compound	case	theory	remark	result
α-cristobalite SiO$_2$(101) slab terminated by 4.9 single Si–OH groups per nm² of surface	etch step (*O)3SiH + HF(g) → (*O)2SiHF + *OH (HF breaking the Si-O back bond), 1.63 nm² surface cell	HSE06-D3(BJ)//r²SCAN+rVV10	not checked against measurements	adsorption energy before reaction (negative if bound) -0.64 eV; reaction energy (from the separated reactants to the product) 0.09 eV; reaction energy (from the separated reactants to the product, at the best site found) -0.33 eV
Si(111) with a full layer of H, one on each top Si atom	etch step (*Si)GeBr3 + Br(g) → *Si• + GeBr4(g) (Br• breaking the last Ge-Si back bond, from the Ge side), 1.15 nm² surface cell	HSE06-D3(BJ)//r²SCAN+rVV10 with a ωB97M-V cluster correction	not checked against measurements; without the halogen atom's spin-orbit coupling	adsorption energy before reaction (negative if bound) -0.19 eV; reaction energy (from the separated reactants to the separated products) -0.05 eV; reaction energy (from the separated reactants to the adsorbed products, before desorption) -0.60 eV
clean GaN(0001)-(2×2) with Ga adatoms	reaction N2H4(g) → N2H3* + H* (dissociative adsorption; N2H3 goes to the Ga rest atom and H to the Ga adatom) at an adatom and the nearest rest atom (bare Ga and bare Ga), 1.05 nm² surface cell	r²SCAN+rVV10	not checked against measurements	adsorption energy before reaction (negative if bound) -1.91 eV; reaction energy (from the separated reactants to the product) -1.39 eV
F/NH-terminated β-Si$_3$N$_4$(0001) (6.0 F/nm², 6.0 NH/nm²)	etch step (*N)2(*NH)SiF + CHF3(g) → (*N)2SiF2···*NH(CHF2) (CHF3 adding across the Si-N back bond (to *NH)), 1.50 nm² surface cell	HSE06-D3(BJ)//r²SCAN+rVV10 with a CCSD(T) cluster correction	not checked against measurements	adsorption energy before reaction (negative if bound) -0.23 eV; reaction energy (from the separated reactants to the product) 3.03 eV
bare monoclinic ZrO2(-111)	ligand transfer O* + SO2Cl2 → O-SO2Cl* + Cl*, which hands Cl to a top Zr atom (originally bonded to 6 O), 1.33 nm² cell	r²SCAN+rVV10	not checked against measurements	adsorption energy before reaction (negative if bound) -0.95 eV; reaction energy (from the separated reactants to the product) -3.46 eV
otherwise H-covered (11$\bar{2}$0) surface of 4H-SiC	reaction SiH2Cl2(g) → SiH2Cl* + Cl* (dissociative adsorption; SiH2Cl goes to the C atom and Cl to the Si atom) at two bonded surface atoms (bare Si and bare C), 1.07 nm² surface cell	r²SCAN+rVV10	not checked against measurements	adsorption energy before reaction (negative if bound) -0.50 eV; reaction energy (from the separated reactants to the product) -2.43 eV
Si$_{0.5}$Ge$_{0.5}$(100)-(2×1), with one Cl on each dimer atom	etch step (*Ge)(*GeCl)(*Si)SiCl + HCl(g) → (*GeCl)(*Si)SiCl2 + *GeH (HCl breaking the Si-Ge back bond), 1.22 nm² surface cell	HSE06-D3(BJ)//r²SCAN+rVV10	not checked against measurements; one random arrangement of the alloy	adsorption energy before reaction (negative if bound) -0.17 eV; reaction energy (from the separated reactants to the product) 0.28 eV
fluorinated β-Ga2O3(010), with 11.6 F per nm²	ligand transfer F* + Zn(C2H5)2 → C2H5* + ZnF(C2H5), which hands C2H5 to a top Ga atom (originally bonded to 3 F and 2 O), 1.37 nm² cell	RPBE//r²SCAN+rVV10	not checked against measurements; its electronic state is in doubt; the surface is metastable, as it has a lower form	adsorption energy before reaction (negative if bound) 0.59 eV
bare InP (001) slab with a mixed-dimer 2×4 reconstruction	reaction CBr4(g) → CBr3* + Br* (dissociative adsorption; CBr3 goes to the In atom and Br to the P atom) at the two atoms of one dimer (bare In and bare P), 2.77 nm² surface cell	ωB97M-V//r²SCAN+rVV10	not checked against measurements	adsorption energy before reaction (negative if bound) -0.52 eV; reaction energy (from the separated reactants to the product) -1.43 eV; reaction energy (from the separated reactants to the product, at the best site found) -2.79 eV
(110)-oriented germanium in which every top surface atom carries one H atom	etch step (*Ge)(*GeH)2GeH + HBr(g) → (*Ge)(*GeH)2GeBr + H2(g) (HBr replacing H), 1.36 nm² surface cell	rev-vdW-DF2//r²SCAN+rVV10	not checked against measurements	adsorption energy before reaction (negative if bound) -0.17 eV; reaction energy (from the separated reactants to the separated products) -0.95 eV; reaction energy (from the separated reactants to the adsorbed products, before desorption) -0.35 eV
(0001)-oriented α-Al$_2$O$_3$ with a hydroxylated surface, 15.3 bridge-bonded OH per nm²	reaction O-SiMe3* + H2O → O-H* + SiMe3(OH) (inhibitor's displacement; following O-H* + SiMe3(NMe2) → O-SiMe3* + HNMe2; the grafted Si is bonded to one O of the surface), 1.37 nm² surface cell	RPBE//r²SCAN+rVV10	not checked against measurements	adsorption energy before reaction (negative if bound) -0.18 eV; reaction energy (from the separated reactants to the separated products, at the best site found) -0.85 eV
clean Re(0001)	etch step CCl4(g) → CCl3 (on 2 Re) + Cl (on 3 Re), where the CCl3 is held only through its Cl, with no bond from its C to the surface (CCl4 breaking its C-Cl bond), 1.05 nm² surface cell	r²SCAN+rVV10	not checked against measurements	adsorption energy before reaction (negative if bound) -1.54 eV